DFT results

distrontium cerate (Pbam), sodium incorporated on the strontium sublattice (Na$_{Sr}$), on 1 of 8 sublattice sites / GGA-PBEsol / net spin moment of the cell 0.995 μB / largest spin moment on one atom 0.091 μB
wolframite-type scandium niobate, tellurium incorporated on the niobium sublattice (Te$_{Nb}$), on 1 of 4 sublattice sites / GGA-PBEsol (remark: doubtful: the moment doesn't fit the electron count, so bands are partly filled on this k-mesh) / net spin moment of the cell 0.566 μB / largest spin moment on one atom 0.084 μB
magnesium cyanamide (R-3m), nickel incorporated on the magnesium sublattice (Ni$_{Mg}$), on 1 of 16 sublattice sites / GGA-PBEsol / net spin moment of the cell 2 μB / largest spin moment on one atom 1.433 μB
wolframite indium niobate, platinum incorporated on the indium sublattice (Pt$_{In}$), on 1 of 8 sublattice sites / AM05 / net spin moment of the cell 1 μB / largest spin moment on one atom 0.511 μB
HfSnO$_{4}$ (P-42$_{1}$m), gallium incorporated on the tin sublattice (Ga$_{Sn}$), on 1 of 4 sublattice sites / MS-PBEl (remark: doubtful) / net spin moment of the cell 0.926 μB
β-beryllium oxide, iron incorporated on the beryllium sublattice (Fe$_{Be}$), on 1 of 16 sublattice sites / SOGGA11 / net spin moment of the cell 4 μB / largest spin moment on one atom 3.440 μB / median energy of the optical transitions 12.90 eV
Mg$_{6}$NiO$_{8}$ (Fm-3m), neutral magnesium vacancy (V$_{Mg}$), calculated in a cell of 30 atoms / MS0 / net spin moment of the cell 2 μB / largest spin moment on one atom 0.332 μB
Lu2Si2O7 (C2/m), Ta substituting for Lu, 12.5% Ta / LDA / net spin moment of the cell 1.999 μB / largest spin moment on one atom 1.279 μB
NaIn2GaF6 (Fm-3m), Pb substituting for Ga, 1 in 4 / LDA / net spin moment of the cell 1 μB / largest spin moment on one atom 0.241 μB
barium indate (P4/mmm), mercury incorporated on the indium sublattice (Hg$_{In}$), on 1 of 8 sublattice sites / LDA (remark: doubtful: the moment doesn't fit the electron count, so bands are partly filled on this k-mesh) / net spin moment of the cell 0.816 μB / largest spin moment on one atom 0.148 μB
antiferrodistortive strontium titanate, gadolinium incorporated on the strontium sublattice (Gd$_{Sr}$), on 1 of 8 sublattice sites / HSE (remark: doubtful) / net spin moment of the cell 6.5 μB / largest spin moment on one atom 6.850 μB
TiSiC$_{2}$ (P-4m2), boron incorporated on the carbon sublattice (B$_{C}$), on 1 of 16 sublattice sites / PBEsol+SOC / net spin moment of the cell 1 μB / largest spin moment on one atom 0.240 μB / largest orbital moment on one atom, in size 0.001 μB
PbCdZn$_{2}$Se$_{4}$ (I-4), lithium incorporated on the lead sublattice (Li$_{Pb}$), on 1 of 4 sublattice sites / HSE (remark: doubtful) / net spin moment of the cell 0.000 μB / largest spin moment on one atom 0.000 μB
ordered Ge$_{0.75}$Si$_{0.25}$ (P3m1), phosphorus incorporated on the silicon sublattice (P$_{Si}$) (site 1 of 4), on 1 of 12 sublattice sites / GGA-PBEsol (remark: doubtful) / net spin moment of the cell 0.251 μB / largest spin moment on one atom 0.021 μB
PtNi$_{3}$O$_{6}$ (R3), cobalt incorporated on the nickel sublattice (Co$_{Ni}$) (site 3 of 3), on 1 of 12 sublattice sites / r²SCAN / net spin moment of the cell 1 μB / largest spin moment on one atom 2.428 μB
zinc silicate-V (Imma), arsenic incorporated on the oxygen sublattice (As$_{O}$) (site 1 of 4), on 1 of 16 sublattice sites / LDA (remark: doubtful) / net spin moment of the cell 0.500 μB / largest spin moment on one atom 0.297 μB